Computed values

Crystal & Symmetry & System & Functional & Result \\
\hline
CaAu5Ge2 & Immm & - & OFR2 & density of states within about 0.2 eV of the Fermi level 0.318 states/eV per atom \\
inverse Heusler CoFe2Ge & - & - & PBEsol+SOC & density of states within about 0.2 eV of the Fermi level 0.487 states/eV per atom; largest spin moment on one atom 2.619 μB; largest orbital moment on one atom, in size 0.051 μB \\
V4Cr & R-3m & -2% uniaxial strain along [0001] & LDA & density of states within about 0.2 eV of the Fermi level 1.460 states/eV per atom \\
NiMo2W2 & P1 & ε_biax = +1.5% in the (001) plane & r²SCAN & density of states within about 0.2 eV of the Fermi level 0.922 states/eV per atom; energy relative to the unstrained cell 5.520 meV/atom; mean in-plane stress, positive in tension 4.145 GPa \\
HfScN & P-6m2 & at a pressure of 5 GPa & PBEsol & density of states within about 0.2 eV of the Fermi level 0.362 states/eV per atom \\
GaIn2Zn2Ge & P1 & ε_biax = -1.6% in the (001) plane & r²SCAN & density of states within about 0.2 eV of the Fermi level 0.317 states/eV per atom; energy relative to the unstrained cell 3.937 meV/atom; mean in-plane stress, positive in tension -1.988 GPa \\
Ti3C2 & R-3m & at a pressure of 5 GPa & SG4 & density of states within about 0.2 eV of the Fermi level 0.447 states/eV per atom \\
SnFeY & P4/nmm & at the lattice parameters of YFeGe & PBEsol+SOC & density of states within about 0.2 eV of the Fermi level 1.020 states/eV per atom; largest spin moment on one atom 0.474 μB; largest orbital moment on one atom, in size 0.020 μB \\